At the rev-vdW-DF2//r²SCAN+rVV10 level, the reaction 1/2 O2(g) → O(surface) on O-covered Ru(10-10) at a coverage of 13.1 O atoms/nm², starting from the clean surface (surface unit cell of 0.92 nm²) (remark: r2SCAN+rVV10 missed its lab check; r2SCAN+rVV10's magnetism here may be an artefact) shows a coverage-averaged reaction energy, 0 → this coverage of -2.39 eV and an avg. reaction energy, initial coverage 8.7 nm⁻², final coverage as stated of -1.66 eV. According to rev-vdW-DF2//r²SCAN+rVV10, the reaction HF(g) → HF(surface, split or whole) on rearranged, otherwise clean β-Ga2O3(010) slab with HF adsorbed at an areal density of 0.7 nm⁻² (surface unit cell of 1.37 nm²) (remark: not checked against measurements; a rebuilt layer, which a real surface needn't reach) has a coverage-averaged reaction energy, 0 → this coverage of -2.14 eV. According to rev-vdW-DF2//r²SCAN+rVV10, the reaction N(surface) + 3 HF(g) → 3 F(surface) + NH3(g) on initially bare β-Si3N4(10-10) surface after substitution of 3 F for each of 3.0 N atoms per nm² (surface unit cell of 1.32 nm²) (remark: not checked against measurements; a rebuilt layer, which a real surface needn't reach) has a coverage-averaged reaction energy, 0 → this coverage of -6.01 eV and an avg. reaction energy, initial coverage 2.3 nm⁻², final coverage as stated of -3.14 eV. At the r²SCAN+rVV10 level, the reaction S(surface) + O2(g) → 2 O(surface) + 1/2 S2(g) on MoS2 monolayer after replacement of 0.7 S/nm² with 2 O per S (surface unit cell of 1.40 nm²) (remark: not checked against measurements) shows a coverage-averaged reaction energy, 0 → this coverage of -1.11 eV. At the rev-vdW-DF2//r²SCAN+rVV10 level, the reaction O(surface) + H2S(g) → S(surface) + H2O(g) on clean monoclinic HfO2(-111) surface after O-to-S exchange at 10.7 sites per nm² (surface unit cell of 1.31 nm²) (remark: not checked against measurements; a rebuilt layer, which a real surface needn't reach) shows a coverage-averaged reaction energy, 0 → this coverage of 0.52 eV and an avg. reaction energy, initial coverage 6.9 nm⁻², final coverage as stated of 0.92 eV. According to rev-vdW-DF2//r²SCAN+rVV10, the reaction O(surface) + 2 HCl(g) → 2 Cl(surface) + H2O(g) on amorphous InGaZnO4 with 7.7 oxygen atoms per nm² of its clean surface exchanged for chlorine at 2 Cl per O (surface unit cell of 1.16 nm²) (remark: not checked against measurements; a rebuilt layer, which a real surface needn't reach; one patch of a glass that a learned potential made) has a coverage-averaged reaction energy, 0 → this coverage of -1.70 eV and an avg. reaction energy, initial coverage 6.0 nm⁻², final coverage as stated of -1.08 eV. According to HSE06//r²SCAN+rVV10, the reaction HBr(g) → HBr(surface, split or whole) on initially bare α-Al2O3(0001), after adsorbing 2.9 HBr per nm² (1.37 nm² cell) (remark: not checked against measurements) has a coverage-averaged reaction energy, 0 → this coverage of -1.95 eV and an avg. reaction energy, initial coverage 0.7 nm⁻², final coverage as stated of -1.92 eV. At the RPBE//r²SCAN+rVV10 level, the reaction Cl(g) → Cl(surface) on cubic-phase TaN (100) surface, bare before adsorption, with 10.4 × 10¹⁴ Cl atoms/cm² adsorbed (surface unit cell of 0.77 nm²) (remark: not checked against measurements; a rebuilt layer, which a real surface needn't reach; r2SCAN+rVV10's magnetism here may be an artefact; the slab may be too thin; the starting surface has a lower form) shows a coverage-averaged reaction energy, 0 → this coverage of -3.19 eV. At the rev-vdW-DF2//r²SCAN+rVV10 level, the reaction HBr(g) → Br(surface) + 1/2 H2(g) on Br-covered Al(110) at a coverage of 8.9 Br atoms/nm², starting from the clean surface (surface unit cell of 0.90 nm²) (remark: r2SCAN+rVV10 missed its lab check; a rebuilt layer, which a real surface needn't reach) shows a coverage-averaged reaction energy, 0 → this coverage of -1.45 eV. At the HSE06//r²SCAN+rVV10 level, the reaction HF(g) → HF(surface, split or whole) on 4H-SiC(0001), with one H on each top Si atom, after adsorbing 6.1 HF per nm² (surface unit cell of 0.98 nm²) (remark: r2SCAN+rVV10 missed its lab check on metals; a rebuilt layer, which a real surface needn't reach; on the hexagonally stacked one of this polytype's two terraces) shows a coverage-averaged reaction energy, 0 → this coverage of -0.76 eV and an avg. reaction energy, initial coverage 4.1 nm⁻², final coverage as stated of -0.55 eV. At the rev-vdW-DF2//r²SCAN+rVV10 level, the reaction N(g) → N(surface) on initially bare Cu(111), after adsorbing 18.2 N per nm² (0.66 nm² cell) (remark: r2SCAN+rVV10 missed its lab check; a rebuilt layer, which a real surface needn't reach) shows a coverage-averaged reaction energy, 0 → this coverage of -3.99 eV. According to HSE06//r²SCAN+rVV10, the reaction HF(g) → HF(surface, split or whole) on rearranged OH-bearing amorphous SiO2 surface at an adsorbed HF coverage of 5.5 nm⁻² (surface unit cell of 1.45 nm²) (remark: not checked against measurements; a rebuilt layer, which a real surface needn't reach; one patch of a glass that a learned potential made) has a coverage-averaged reaction energy, 0 → this coverage of -0.74 eV and an avg. reaction energy, initial coverage 4.1 nm⁻², final coverage as stated of -0.43 eV. At the RPBE//r²SCAN+rVV10 level, the reaction O(surface) + F2(g) → 2 F(surface) + 1/2 O2(g) on fluorinated MgO(111), with 13.1 bridging F per nm², after replacing 3.3 O per nm² by 2 F each (0.92 nm² cell) (remark: not checked against measurements; a rebuilt layer, which a real surface needn't reach) shows a coverage-averaged reaction energy, 0 → this coverage of -4.43 eV. At the r²SCAN+rVV10 level, the reaction F(g) → F(surface) on initially bare GaN(10-10), after adsorbing 18.3 F per nm² (0.99 nm² cell) (remark: not checked against measurements; a rebuilt layer, which a real surface needn't reach) shows a coverage-averaged reaction energy, 0 → this coverage of -4.19 eV. According to r²SCAN+rVV10, the reaction NH2(surface) + HF(g) → F(surface) + NH3(g) on AlN(10-10), with one NH2 on each top Al and one H on each top N, after replacing 1.1 NH2 per nm² by F (surface unit cell of 0.93 nm²) (remark: not checked against measurements) has a coverage-averaged reaction energy, 0 → this coverage of -1.45 eV. According to rev-vdW-DF2//r²SCAN+rVV10, the reaction H(surface) + 1/2 Cl2(g) → Cl(surface) + 1/2 H2(g) on Si0.5Ge0.5(100)-(2×1), one H per dimer atom, with 1.6 H per nm² then replaced by Cl (surface unit cell of 1.23 nm²) (remark: r2SCAN+rVV10 missed its lab check on metals; one random arrangement of the alloy) has a coverage-averaged reaction energy, 0 → this coverage of -1.72 eV. At the HSE06//r²SCAN+rVV10 level, the reaction O(surface) + F2(g) → 2 F(surface) + 1/2 O2(g) on initially bare monoclinic ZrO2(-111), after replacing 3.0 O per nm² by 2 F each (1.33 nm² cell) (remark: not checked against measurements) shows a coverage-averaged reaction energy, 0 → this coverage of -5.25 eV. According to rev-vdW-DF2//r²SCAN+rVV10, the reaction H2S(g) → S(surface) + H2(g) on S-covered Ir(111) at a coverage of 7.9 S atoms/nm², starting from the clean surface (surface unit cell of 0.76 nm²) (remark: r2SCAN+rVV10 missed its lab check) has a coverage-averaged reaction energy, 0 → this coverage of -1.64 eV. At the RPBE//r²SCAN+rVV10 level, the reaction HF(g) → F(surface) + 1/2 H2(g) on initially bare Ge(100), with buckled dimers (p(2×2)), after adsorbing 1.6 F per nm² (1.28 nm² cell) (remark: r2SCAN+rVV10 missed its lab check on metals) shows a coverage-averaged reaction energy, 0 → this coverage of -0.68 eV. At the RPBE//r²SCAN+rVV10 level, the reaction OH(surface) + HCl(g) → Cl(surface) + H2O(g) on hydroxylated bixbyite Y2O3(111), with 3.1 bridging OH per nm², after replacing 2.1 OH per nm² by Cl (1.94 nm² cell) (remark: not checked against measurements) shows a coverage-averaged reaction energy, 0 → this coverage of -0.77 eV and an avg. reaction energy, initial coverage 1.0 nm⁻², final coverage as stated of -0.62 eV. At the HSE06//r²SCAN+rVV10 level, the reaction HF(g) → HF(surface, split or whole) on Si(100)-(2×1) surface with every dimer terminated by one H per atom, loaded with 2.5 HF/nm² (surface unit cell of 1.18 nm²) (remark: r2SCAN+rVV10 missed its lab check on metals; a rebuilt layer, which a real surface needn't reach) shows a coverage-averaged reaction energy, 0 → this coverage of -1.07 eV and an avg. reaction energy, initial coverage 1.7 nm⁻², final coverage as stated of -0.92 eV. According to r²SCAN+rVV10, the reaction O(surface) + 2 HCl(g) → 2 Cl(surface) + H2O(g) on a-TiO2(101) (a = anatase), initially bare, with 2.6 O per nm² each replaced by 2 Cl (surface unit cell of 1.16 nm²) (remark: not checked against measurements) has a coverage-averaged reaction energy, 0 → this coverage of -1.06 eV and an avg. reaction energy, initial coverage 1.7 nm⁻², final coverage as stated of -1.13 eV. At the RPBE//r²SCAN+rVV10 level, the reaction S(g) → S(surface) on initially bare RuAl(110), after adsorbing 4.0 S per nm² (1.00 nm² cell) (remark: r2SCAN+rVV10 missed its lab check; r2SCAN+rVV10's magnetism here may be an artefact) shows a coverage-averaged reaction energy, 0 → this coverage of -4.85 eV. According to r²SCAN+rVV10, the reaction Cl(g) → Cl(surface) on bare TiN(100) following chlorine adsorption, 2.8 × 10¹⁴ cm⁻² Cl added (surface unit cell of 0.71 nm²) (remark: not checked against measurements) has a coverage-averaged reaction energy, 0 → this coverage of -4.04 eV.